crystal, symmetry, system, method, result
monoclinic ordered TiS0.8Se1.2, C2/m, C2/m atomic arrangement with 53% mixed pairs, rev-vdW-DF2, formation energy per atom -1.3 eV per atom
PdPt6, R-3m, -, PBEsol, formation energy per atom 0.1 eV per atom
cubic La2AgHg, Fm-3m, -, PET-OMAD-S (machine-learned potential), polycrystalline longitudinal sound velocity 2.679 km/s; transverse acoustic velocity vT in polycrystalline form 0.822 km/s; Debye temperature derived from elastic moduli 92.33 K
Al4N3P, R3m, on the lattice of Ga4N3P, r²SCAN+rVV10, electronic density of states near the Fermi level (within about 0.2 eV) 0.076 states/eV per atom
orthorhombic CuAlF5, Immm, -, HSE06, max. atomic spin moment ms 0.868 Bohr magnetons
monoclinic C2H6Ca, P21/c, -, r²SCAN+D3(BJ), average of the 2 shortest interatomic distances from the Ca site 2.428 angstrom
TiAl3-type Pd3In, -, uniaxially strained by +1.5% along [100], PBEsol, atomic volume 16 Å³/atom
cubic CaY2O4, Fd-3m, keeping the CaLa2O4 lattice, sX-LDA, calculated Eg (direct) 4.624 eV